DFT results

At the PET-OMat-S (machine-learned potential) level, the (101) surface of HfVAu4 (space group P4/mmm) (6.4 Å film) shows a surface energy of 1.47 J/m^2.